When the (010) surface of SrAg2Te2 in C2/c (8.8 Å film) is calculated with hybrid DFT (HSE06), the computed smallest direct gap is 1.885 eV. When a (100)-oriented CrNa2KO4 surface in I-42m (14.4-Å-thick slab) is calculated with r2SCAN+rVV10, the ionization potential is 3.91 eV.